Simulation summary

When B bound to the Ti vacancy in Ti$_{2}$AlC (space group P6$_{3}$/mmc, No. 194) (B next to 3 C) is calculated with r2SCAN+rVV10 on rescaled r2SCAN geometries (remark: not checked against measurements; the lone vacancy reconstructs, with one Al atom moved from its own site to a site of Ti), the interstitial B–vacancy binding energy without zero-point correction (positive = attractive) is 0.80 eV and the E$_{b}$(B–vacancy) for interstitial B (positive = bound, incl. r²SCAN ZPE) is 0.76 eV.
We ran RPBE on rescaled r2SCAN geometries on one boron atom captured by a single vacancy in Ir (space group Fm$\bar{3}$m, No. 225) (B next to 5 Ir) (remark: not checked against measurements) and found that its interstitial B–vacancy binding energy without zero-point correction (positive = attractive) is 0.93 eV and its E$_{b}$(B–vacancy) for interstitial B (positive = bound, incl. r²SCAN ZPE) is 0.96 eV.
We ran RPBE on rescaled r2SCAN geometries on B trapped at a vacancy in Al (space group Fm-3m) (B next to 5 Al) (remark: not checked against measurements) and found that its interstitial B–vacancy binding energy without zero-point correction (positive = attractive) is 0.09 eV and its E$_{b}$(B–vacancy) for interstitial B (positive = bound, incl. r²SCAN ZPE) is 0.10 eV.